Simulation summary

| Compound | Space group | Theory | Average volume per atom [Å3/atom] |
|---|---|---|---|
| Ti2W | I4/mmm | PET-OMAD-S (machine-learned potential) | 16.0 |